DFT results

Formula; Symmetry; System; Method; Remark; Result
rearranged bare monoclinic HfO2(001) after replacement of 5.7 O/nm² with 2 Cl each; -; reaction O(surface) + 2 HCl(g) → 2 Cl(surface) + H2O(g), A = 1.05 nm² per surface cell; r²SCAN+rVV10; "not checked against measurements; a rebuilt layer, which a real surface needn't reach"; "integral reaction energy at this coverage, averaged from zero coverage -1.39 eV; incremental reaction energy, averaged from 2.8 per nm² up to this coverage -0.79 eV"
α-cristobalite SiO2(101) with 4.9 Si-H per nm²; -; reaction Si-H* + MoOCl4 → Si-(MoOCl4·H)*, 1.63 nm² cell, gas at 10 Pa; transition-state theory on rev-vdW-DF2//r²SCAN+rVV10; "this method missed its lab check on sticking probabilities; the product can fall back, so it assumes a further step that takes 1 s; with estimated vibrations"; "log₁₀ of the net reaction rate per surface site (s⁻¹) at 150 °C, side reactions ignored -11.8; log₁₀ of the net reaction rate per surface site (s⁻¹) at 250 °C, side reactions ignored -10.7; log₁₀ of the net reaction rate per surface site (s⁻¹) at 350 °C, side reactions ignored -11.1; log₁₀ of the net reaction rate per surface site (s⁻¹) at 450 °C, side reactions ignored -11.5"
vacuum-separated ZrO2 (001) slab containing 8 cation planes and constructed from the non-centrosymmetric orthorhombic structure (space group Pca2_1); -; polar axis along c, bare slab, optimized in-plane lattice constants, areas and face labels from the as-cut cell and its polarization; r²SCAN+rVV10; "not checked against measurements; the film left that phase as it relaxed, and what it became depends on the search"; vertical distance from cation layer 7 to cation layer 8, counted from the surface with positive bound charge 2.628 Å
gaseous BMe(NMe3); -; name: methyl(trimethylamine)boron; ωB97M-V//ωB97X-D3(BJ); -; multiplicity of the electronic ground state 1
Ge-doped m-ZrO2 (P21/c), 6.25 cat% Ge; -; Zr30Ge2O64 SQS supercell, one configuration, matched to the polar phase's (111) plane at -2% biaxial strain, own lowest-energy orientation; HSE06 on r²SCAN+rVV10 geometries; "not checked against measurements; the monoclinic phase is strongly distorted"; theoretical bandgap energy (counting any defect levels) 5.61 eV
gaseous RhCp(CO)(NCMe); -; name: (acetonitrile)(carbonyl)(cyclopentadienyl)rhodium; binary-encounter-Bethe (BEB) theory on Hartree-Fock orbitals with an ωB97M-V threshold; "not checked against measurements; Hartree-Fock's electronic state may differ from DFT's"; "total electron-impact ionization cross section Q_ion(8 eV) 0.559 Å²; total electron-impact ionization cross section Q_ion(10 eV) 1.41 Å²; total electron-impact ionization cross section Q_ion(12 eV) 2.77 Å²; total electron-impact ionization cross section Q_ion(15 eV) 5.00 Å²; total electron-impact ionization cross section Q_ion(20 eV) 9.72 Å²; total electron-impact ionization cross section Q_ion(30 eV) 17.4 Å²"
amorphous In-Ga-Zn-O (In:Ga:Zn = 10:1:1); -; "In atom (bonded to 5 O; 2.88 Å from the defect) at interstitial H (charge +1; as a hydroxyl; nearest metals In at 2.5 Å, In at 2.6 Å, In at 2.7 Å, In at 2.9 Å and In at 3.1 Å)"; LAK on r²SCAN geometries; "such values missed their lab check, which had only other elements; a learned potential made the glass; includes a lasting rearrangement of the glass; the sign means little, as η is near 1"; ¹¹⁵In quadrupolar coupling constant C_Q 131 MHz
second transition state in the aqueous cleavage of the B-O bond of [B(OH)3-OSiH3]⁻ (a cluster model of borosilicate glass) by HF with H3O⁺; -; "3 further explicit waters, etchant at 1 mol/L, its parts already together, dissociative path; at this point: B-F forms and H transfer"; B3LYP-D4/C-PCM; -; "B–O distance to the leaving group 3.524 Å; imaginary frequency magnitude 324 cm-1; d(B–F) of the forming bond 1.934 Å; ∠(incoming group···central atom–leaving group) 63 °"
wurtzite GaN; -; complex of a boron-for-gallium substitution and a boron-for-gallium substitution (B_Ga–B_Ga), charge +1, spin 1/2, about C1 symmetry, nucleus: B with 3 N at 1.52 to 1.53 Å, part of the defect, 2.92 Å from the atom with the most spin; HSE06; -; "¹¹B nuclear quadrupole coupling eQV_zz/h 3.64 MHz; EFG asymmetry parameter η 0.02; Voronoi atomic spin population ρ 0.002 electrons; spin-up minus spin-down p occupation in the atom's PAW sphere -0.003 electrons"
non-crystalline In-Ga oxide of metal composition In:Ga = 1:1; -; "O atom (bonded to 3 In and 1 Ga; 3.24 Å from the defect) at an O vacancy holding one H (charge -1; as H on metal; the missing O was bonded to 3 In; nearest metals In at 1.7 Å, In at 1.9 Å, In at 2.4 Å, Ga at 3.4 Å and In at 3.4 Å)"; HSE06 on r²SCAN geometries; "such values missed their lab check; a learned potential made the glass; metals trap two of the electrons, and in HSE06 such forms are almost never as stable as charge +1"; electric quadrupole coupling constant C_Q of the O-17 nucleus 1.24 MHz
gas-phase dissociative ionization e⁻ + GeH3(SiMe3) → GeH3 + SiMe3⁺ + 2 e⁻; -; -; B2GP-PLYP-D3(BJ)//ωB97X-D3(BJ); not checked against measurements; 0 K thermochemical limit for the reaction 9.43 eV
otherwise H-passivated Si(001)-2×1 surface with rebonded SB steps; -; reaction SiH3CH3(g) → SiH2CH3* + H* (dissociative adsorption) at two neighbouring rebonded atoms at a step's foot (bare Ge and bare Ge), lateral cell area of 4.73 nm²; RPBE//r²SCAN+rVV10; r2SCAN+rVV10 missed its lab check on barriers; "surface reaction barrier from the adsorbed reactant, E_act 0.18 eV; ΔE‡ measured from the infinitely separated reactants 0.20 eV; Ea,rev 1.60 eV"
ZrO2:Ce (Pca2₁, Ce on 6.25% of cation sites); -; (001)-oriented film, ε = +3% (biaxial), one Zr30Ce2O64 special quasirandom structure, monodomain, x1 along the long cell axis, x3 along P referenced to fluorite; r2SCAN; not checked against measurements; "C44 73 GPa; C55 27 GPa; C66 67 GPa"
bare (110) face of molybdenum; -; "reaction Ru(tmm)(CO)3 → C7H5O3Ru* + H* (by C-H scission; Ru(tmm)(CO)3 = tricarbonyl(trimethylenemethane)ruthenium) at a full inhibitor layer of aniline (bound by aniline → C6H6N* + ½ H2; 2.6 per nm²), lateral cell area 1.54 nm², under 10 Pa of gas"; transition-state theory on r²SCAN+rVV10; "not checked against measurements; assumes that the H is carried off; the inhibitors move aside, over an unknown barrier; with estimated vibrations"; "log₁₀ of the net reaction rate per surface site (s⁻¹) at 150 °C, side reactions ignored -25.3; log₁₀ of the net reaction rate per surface site (s⁻¹) at 250 °C, side reactions ignored -21.1; log₁₀ of the net reaction rate per surface site (s⁻¹) at 350 °C, side reactions ignored -18.2"
BN; F-43m; Cr on B's site, charge +1, 2 unpaired electrons, no free-carrier scattering; PBEsol (partly with r²SCAN force constants) + T-matrix and Boltzmann transport; "the same calculation in r2SCAN missed its lab check on dopants that give free carriers; the defect's scattering is probably a little low; leaves out scattering by the defect's spin or reorientation; from a small supercell, whose images affect the defect strongly"; "kL (300 K, defect conc. 1e17 cm⁻³) 864 W/m·K; κL at 300 K with 1 × 10¹⁸ defects/cm³ 834 W/m·K; kL (300 K, defect conc. 1e19 cm⁻³) 692 W/m·K; lattice thermal conductivity κL (300 K, 1e20 defects/cm³) 368 W/m·K; lattice thermal conductivity at 300 K for a defect concentration of 1 × 10²¹ cm⁻³ 116 W/m·K"
the reaction CF3* → CF2* + F* on Ir(211); -; -; optB88-vdW//rev-vdW-DF2; the same calculation in rev-vdW-DF2 missed its lab check; transition-state energy relative to the adsorbed reactant 0.05 eV
reaction [Cu(H2O)4]⁺ + C3H6NO3⁻ ⇌ [Cu(C3H6NO3)(H2O)2] + 2 H2O in aqueous solution; -; ligand, in any protonation state: L-serinate; PBE0-D3(BJ)/SMD//B3LYP-D4 with 12 explicit outer waters; "the same calculation in ωB97M-V/SMD missed its lab check; the method's mean absolute error on like measurements is 2.2 log units"; base-10 logarithm of the binding constant K at 25 °C 6.6
gaseous SiHCl2F; -; -; ωB97X-D3(BJ); -; μ_tot 1.05 D
gaseous SiF(NHMe); -; name: fluoro(methylamido)silicon; CCSD(T)//ωB97X-D3(BJ); not checked against measurements; "IP_vert 9.53 eV; IE_ad 9.08 eV"
gaseous Mo(NtBu)2(NMe2); -; name: bis(tert-butylimido)(dimethylamido)molybdenum; ωB97X-D3(BJ); -; "net Hirshfeld charge on the Mo atom 0.62 e; Hirshfeld charge on each tert-butylimido ligand -0.26 e; Hirshfeld charge on the NMe2 ligand -0.10 e; Hirshfeld spin population on the Mo atom 0.98; Hirshfeld spin population on each tert-butylimido ligand 0.00; Hirshfeld ρ_spin(NMe₂) 0.01"
tetragonal (P42/nmc) Hf0.5Zr0.5O2 doped with 3.12 at.% Ge (cation basis); -; fully relaxed Zr16Hf15GeO64 supercell, one special quasi-random structure; r²SCAN+rVV10; not checked against measurements; "shortest cell edge in the pseudocubic setting 5.059 Å; intermediate axis length of the pseudocubic unit cell 5.061 Å; longest pseudocubic lattice parameter 5.186 Å"
single oxygen vacancy near the interface between (100)-oriented orthorhombic Hf0.5Zr0.5O2 and the amorphous SiO2 beneath it; -; 1.8 Å into the orthorhombic Hf0.5Zr0.5O2 from interface 1, total charge 0, reaction: the O vacancy + H2 → 2 H on its cations; r²SCAN+rVV10 + transition-state theory with a kT/h prefactor; "one path at one site in one model; not checked against measurements"; "base-10 logarithm of the zero-point-corrected forward rate in s⁻¹ at 125 °C 8.0; base-10 logarithm of the zero-point-corrected forward rate in s⁻¹ at 400 °C 10.2; log10 of the reverse-reaction rate per second with zero-point vibrational energy correction, 125 °C -6.2; log10 of the reverse-reaction rate per second with zero-point vibrational energy correction, 400 °C 1.8"
wurtzite InN; P6_3mc, No. 186; phosphorus-for-indium substitution (P_In), defects of charge +2 at 1 × 10²⁰ cm⁻³, no scattering by free electrons or holes; r²SCAN + T-matrix and Boltzmann transport; "this method missed its lab check on dopants that give free carriers; the defect's scattering is probably a little low"; "mean phonon-defect scattering rate at 0.5 THz (force-constant perturbation only) 0.0054 ns⁻¹; mean phonon-defect scattering rate at 1 THz (force-constant perturbation only) 0.12 ns⁻¹; mean phonon-defect scattering rate at 1.5 THz (force-constant perturbation only) 1.0 ns⁻¹; mean phonon-defect scattering rate at 2 THz (force-constant perturbation only) 6.0 ns⁻¹; mean phonon-defect scattering rate at 3 THz (force-constant perturbation only) 58 ns⁻¹; mean phonon-defect scattering rate at 4 THz (force-constant perturbation only) 75 ns⁻¹"
amorphous InGaZnO4 (cooled at 270 K/ps); -; "Zn atom (bonded to 5 O; 2.87 Å from the defect) at an O vacancy holding two H (charge 0; as two H on metals; the missing O was bonded to 2 Ga and 1 Zn; nearest metals Zn at 1.8 Å, Ga at 2.0 Å, Ga at 2.2 Å, In at 3.6 Å and Zn at 3.7 Å)"; r2SCAN; "not checked against measurements; a learned potential made the glass; includes a lasting rearrangement of the glass; with the core hole its sign may differ"; "initial-state Zn 1s binding energy relative to the average for zinc in the defect-free film 0.11 eV; Zn 1s BE shift (initial state only, same atom, defective minus pristine) 0.03 eV"